Formula  Symmetry  Functional  Result
Cd3Sn  Pm-3m  HISS  C44 2.88 GPa; Poisson's ratio (Voigt–Reuss–Hill average) 0.444; aggregate compressional wave velocity VP 2.749 km s⁻¹; transverse acoustic velocity vT in polycrystalline form 0.874 km s⁻¹; elastic-constant Debye temperature TD 103.6 K
Rh₄TiAl₅  P4/mmm  PET-OMat-S (machine-learned potential)  C44 106.3 GPa; Poisson's ratio (Voigt–Reuss–Hill average) 0.266; aggregate compressional wave velocity VP 6.316 km s⁻¹; transverse acoustic velocity vT in polycrystalline form 3.567 km s⁻¹; elastic-constant Debye temperature TD 488.8 K
GaB₄P₄Sb  I4̄  PET-OMAD-S (machine-learned potential)  C44 112.7 GPa; Poisson's ratio (Voigt–Reuss–Hill average) 0.206; HV (empirical estimate) 14.43 GPa; aggregate compressional wave velocity VP 7.805 km s⁻¹; transverse acoustic velocity vT in polycrystalline form 4.749 km s⁻¹; elastic-constant Debye temperature TD 647.2 K
MgScIrCu  F4̄3m  DFT (PBEsol)  C44 68.67 GPa; direction-averaged Drude plasma frequency 5.382 eV; directionally averaged resistivity–mean free path product 10.57 10⁻¹⁶ Ω m²; Poisson's ratio (Voigt–Reuss–Hill average) 0.352; aggregate compressional wave velocity VP 4.557 km s⁻¹; transverse acoustic velocity vT in polycrystalline form 2.176 km s⁻¹
CsSrH₂F  P4/mmm  PET-MAD-S 1.6+D3(BJ) (machine-learned potential)  C44 14.15 GPa; Poisson's ratio (Voigt–Reuss–Hill average) 0.216; aggregate compressional wave velocity VP 3.755 km s⁻¹; transverse acoustic velocity vT in polycrystalline form 2.260 km s⁻¹; elastic-constant Debye temperature TD 265.7 K
Ba₃Sc₂ZrO₉  P3̄m1  MACE-MPA-0 (machine-learned potential)  C44 64.20 GPa; Poisson's ratio (Voigt–Reuss–Hill average) 0.306; aggregate compressional wave velocity VP 5.991 km s⁻¹; transverse acoustic velocity vT in polycrystalline form 3.165 km s⁻¹; elastic-constant Debye temperature TD 426.5 K
NaYSSe  R3m  PET-OMat-S (machine-learned potential)  C44 20.41 GPa; Poisson's ratio (Voigt–Reuss–Hill average) 0.240; aggregate compressional wave velocity VP 4.461 km s⁻¹; transverse acoustic velocity vT in polycrystalline form 2.608 km s⁻¹; elastic-constant Debye temperature TD 296.7 K
In₄PAs₃  P3m1  GFN1-xTB (tight binding)  C44 12.58 GPa; Poisson's ratio (Voigt–Reuss–Hill average) 0.368; HV (empirical estimate) 2.466 GPa; aggregate compressional wave velocity VP 3.813 km s⁻¹; transverse acoustic velocity vT in polycrystalline form 1.744 km s⁻¹; elastic-constant Debye temperature TD 193.5 K
Ti4W5  P-3m1  EAM (force field)  C44 87.92 GPa; Poisson's ratio (Voigt–Reuss–Hill average) 0.303; aggregate compressional wave velocity VP 5.370 km s⁻¹; transverse acoustic velocity vT in polycrystalline form 2.856 km s⁻¹; elastic-constant Debye temperature TD 372.5 K
Ca₂PtGaN  P4/mmm  PET-OMat-S (machine-learned potential)  C44 38.27 GPa; Poisson's ratio (Voigt–Reuss–Hill average) 0.344; aggregate compressional wave velocity VP 3.824 km s⁻¹; transverse acoustic velocity vT in polycrystalline form 1.864 km s⁻¹; elastic-constant Debye temperature TD 230.3 K
TaNb₂C₂  P4/mbm  PET-OMat-S (machine-learned potential)  C44 100.5 GPa; Γ-point frequency of the computational cell's topmost phonon branch 535.3 cm⁻¹; enthalpy of mixing ΔH_mix from the P4/mbm end members Nb₃C₂ and Ta₃C₂ -12.73 meV/atom; Poisson's ratio (Voigt–Reuss–Hill average) 0.303; aggregate compressional wave velocity VP 6.191 km s⁻¹; transverse acoustic velocity vT in polycrystalline form 3.291 km s⁻¹
MgY₂Zn  Fm3̄m  HISS  C44 50.57 GPa; Poisson's ratio (Voigt–Reuss–Hill average) 0.250; aggregate compressional wave velocity VP 4.609 km s⁻¹; transverse acoustic velocity vT in polycrystalline form 2.661 km s⁻¹; elastic-constant Debye temperature TD 299.8 K
HfZrPb  P4/nmm  MACE-MPA-0 (machine-learned potential)  C44 17.01 GPa; Poisson's ratio (Voigt–Reuss–Hill average) 0.382
Ti2MoZn  Fm-3m  PET-OMat-S (machine-learned potential)  C44 38.31 GPa; Poisson's ratio (Voigt–Reuss–Hill average) 0.385; aggregate compressional wave velocity VP 5.220 km s⁻¹; transverse acoustic velocity vT in polycrystalline form 2.259 km s⁻¹; elastic-constant Debye temperature TD 303.4 K
BiSeO  I4/mmm  DFT (PBEsol)  C44 4.58 GPa; Poisson's ratio (Voigt–Reuss–Hill average) 0.386
Nb₃Co₂In₃  P6̄2m  MACE-MPA-0 (machine-learned potential)  C44 60.40 GPa; Poisson's ratio (Voigt–Reuss–Hill average) 0.345; aggregate compressional wave velocity VP 4.798 km s⁻¹; transverse acoustic velocity vT in polycrystalline form 2.334 km s⁻¹; elastic-constant Debye temperature TD 302.4 K